Computed values

Task: estimate the rev-vdW-DF2 result for cleavage of iodine from surface-bound SiI3, with SiI2 and I both staying adsorbed, on tetragonal MoSi2(112) terminated by silicon.
Answer: r(I···Si) of the scissile bond in the transition structure 3.19 Å, rigid-slab imaginary frequency at the first-order saddle point, given as a positive number 89 cm⁻¹, net Bader charge of the adsorbate at the transition state -0.50 e and ΔE_ZPE‡ for the forward reaction -0.03 eV